Calculated properties

| formula | system | theory | remark | ¹⁷O C_Q [MHz] | quadrupole asymmetry parameter η |
|---|---|---|---|---|---|
| low-density a-InGaZnO4 (ρ = 4.75 g/cm³) | O atom (bonded to 2 In and 1 Ga; 3.15 Å from the defect) at an O vacancy holding one H (charge -1; as H on metal; the missing O was bonded to 3 In; nearest metals In at 2.0 Å, In at 2.2 Å, In at 2.3 Å, Ga at 3.2 Å and Zn at 3.6 Å) | DFT (r2SCAN) | such values missed their lab check; a learned potential made the glass; it may ionize in a larger cell; metals trap two of the electrons, and in HSE06 such forms are almost never as stable as charge +1; the sign means little, as η is near 1 | -3.90 | 0.92 |